DFT results

At the BEEF-vdW on rescaled rev-vdW-DF2 geometries level, a single O_Si defect 0.4 Å beneath the Si-terminated NbSi$_{2}$(10$\bar{1}$2) surface (O relaxes off the site) (remark: the same calculation in rev-vdW-DF2 missed its lab check on pure metals) shows a ΔE for host + H$_{2}$O(g) → host with O replacing one Si + H$_{2}$(g) + Si(s) of -0.50 eV and a segregation energy ΔE$_{seg}$ referenced to a like site 4.1 Å beneath the surface (negative values favour this site) of -3.36 eV. According to RPBE on rescaled rev-vdW-DF2 geometries, Pt-substituted tetragonal MoSi$_{2}$(110) (one Mo site, 2.3 Å below the Mo/Si-terminated surface) (remark: the same calculation in rev-vdW-DF2 missed its lab check on pure metals) has a substitution energy of Pt for Mo relative to bulk Pt and bulk Mo of 1.43 eV and a segregation energy ΔE$_{seg}$ referenced to a like site 4.6 Å beneath the surface (negative values favour this site) of -0.43 eV. According to rev-vdW-DF2, Mg in place of one Al atom 4.1 Å below the Al/Co-terminated CoAl(110) surface (remark: this method missed its lab check on pure metals) has a substitution energy of Mg for Al relative to bulk Mg and bulk Al of 1.47 eV. According to BEEF-vdW on rescaled rev-vdW-DF2 geometries, a substitutional N atom in the top layer of Rh(111) (N relaxes off the site) (remark: the same calculation in rev-vdW-DF2 missed its lab check on pure metals; metastable, as the impurity lies lower away from the site) has an E$_{form}$(N_Rh) with respect to NH$_{3}$(g) − 3/2 H$_{2}$(g) and solid Rh of 2.08 eV and a segregation energy ΔE$_{seg}$ referenced to a like site 4.3 Å beneath the surface (negative values favour this site) of -1.66 eV.